Computed values

rSCAN run on cubic CaFe3O4 (No. 221) (remark: doubtful: it includes the strain energy of another functional's geometry) finished: formation energy = -1.7 eV per atom
SevenNet-l3i5 (machine-learned potential) run on monoclinic TiPt2Zn2 (No. 12) finished: formation energy = -0.7 eV per atom
PBEsol run on tetragonal LaCoGeN (No. 129) finished: formation energy = -0.9 eV per atom
r2SCAN run on triclinic Mg4As7P (No. 1) finished: formation energy = -0.4 eV per atom